[DFT-r2SCAN] MgCdSeS [P3m1]: r2SCAN-calculated ε_inf = 4.88
[DFT-r2SCAN] Hg₂TeO₅ [Pna2₁]: net magnetization = 0.00 Bohr magnetons per atom
[r²SCAN+U] K₂Ni₂TeO₆ [C2/m]: mean atomic volume = 13.6 Å^3/atom
[r²SCAN+rVV10] Y4GaN3 [P63/mmc]: volumetric mass density = 5.69 g/cm3, formation energy with respect to competing phases = 84 meV/atom, cohesion energy = 5.99 eV/atom, density of states at the Fermi energy = 0.22 per eV per atom
[DFT-r2SCAN] Y5Sb4Se [Immm]: bulk modulus B = 67 GPa
[DFT-r2SCAN] LaNiGe₂ [Cmcm]: modulus of elasticity in shear = 56 GPa, tensile modulus = 142 GPa
[DFT-r2SCAN] Eu3Pb7 [Cmmm]: volumetric mass density = 10.45 g/cm3, formation energy with respect to competing phases = 22 meV/atom, cohesion energy = 3.15 eV/atom, density of states at the Fermi energy = 0.61 per eV per atom
[DFT-r2SCAN] Pr2CoGa4Si2 [I4/mmm]: E_f = -0.50 eV/atom
[r²SCAN+rVV10] BaZnBi2 [I4/mmm]: E_f = -0.62 eV/atom
[r²SCAN+rVV10] ZnBe₃Te₄ [I-42m], (102) slab: ionization potential = 5.50 eV
[HSE06+D3] NaSnN [P6₃mc]: E_f = -0.19 eV/atom
[DFT-r2SCAN] Ba₈Sr₇MoO₄(O₂)₁₄ [P1]: modulus of elasticity in shear = 27 GPa, tensile modulus = 70 GPa
[DFT-r2SCAN] FeCoPd₆ [P4/mmm]: mean atomic volume = 14.3 Å^3/atom
[DFT-r2SCAN] CaAg₅In₇ [Imm2]: bulk modulus B = 65 GPa
[r²SCAN+rVV10] Li₂CuSb [F-43m]: E_f = -0.47 eV/atom
[DFT-r2SCAN] Mg3NbRh4 [Pmmm]: E_f = -0.59 eV/atom